First-principles data

Calculations on F8HgTl2 (C2/m) with r²SCAN yield a calculated minimum vertical gap between the valence and conduction bands of 1.54 eV and a calculated band gap with SOC of 1.38 eV. Calculations on AgCaS4Ta (Cmcm) with r2SCAN+rVV10 yield a calculated minimum vertical gap between the valence and conduction bands of 2.16 eV and a calculated band gap with SOC of 2.09 eV. With HSE, we obtain for langbeinite-type Mg2Mo3O12Tl2 a calculated minimum vertical gap between the valence and conduction bands of 5.24 eV, a calculated band gap with SOC of 4.97 eV and a calculated lowest direct bandgap including spin-orbit interaction of 4.97 eV. Calculations on lanthanum dioxymonocyanamide (La2O2(CN2)) (P6_3/mmc) with HSE yield a calculated minimum vertical gap between the valence and conduction bands of 5.06 eV and a calculated band gap with SOC of 5.03 eV. With HSE, we obtain for Cs3PuSc2Te6 (C2/m) a calculated minimum vertical gap between the valence and conduction bands of 1.77 eV. Calculations on IrNb3O24P6 (R3) with HSE yield a calculated minimum vertical gap between the valence and conduction bands of 2.36 eV, a calculated band gap with SOC of 1.91 eV and a calculated lowest direct bandgap including spin-orbit interaction of 1.91 eV. With r²SCAN, we obtain for LaHfSbO6 (P312) a calculated minimum vertical gap between the valence and conduction bands of 4.15 eV and a calculated band gap with SOC of 4.09 eV. Calculations on CuScSe2 (Pnma) with HSE yield a calculated minimum vertical gap between the valence and conduction bands of 1.93 eV and a calculated band gap with SOC of 1.70 eV. Calculations on CoF6ScTl (C2/m) with HSE yield a calculated minimum vertical gap between the valence and conduction bands of 3.86 eV and a calculated band gap with SOC of 3.56 eV. Calculations on BaCdP2Rb2 (Pmc2_1) with HSE yield a calculated minimum vertical gap between the valence and conduction bands of 0.80 eV and a calculated band gap with SOC of 0.75 eV. Calculations on CrNaO8U2 (Cmmm) with HSE yield a calculated minimum vertical gap between the valence and conduction bands of 3.06 eV and a calculated band gap with SOC of 2.77 eV. Calculations on ordered CaW0.5Mo0.5O3 (P2_1/c) with r2SCAN+U yield a calculated minimum vertical gap between the valence and conduction bands of 1.51 eV and a calculated band gap with SOC of 1.35 eV. With HSE, we obtain for F6IrTl (R-3) a calculated minimum vertical gap between the valence and conduction bands of 1.70 eV. With HSE, we obtain for KNaUF6 (P-3) a calculated minimum vertical gap between the valence and conduction bands of 3.70 eV. Calculations on C7H9N (Fdd2) with r2SCAN+rVV10 yield a calculated minimum vertical gap between the valence and conduction bands of 4.38 eV. With HSE, we obtain for MgSnI4 (C2/m) a calculated minimum vertical gap between the valence and conduction bands of 2.82 eV, a calculated band gap with SOC of 2.48 eV and a calculated lowest direct bandgap including spin-orbit interaction of 2.66 eV.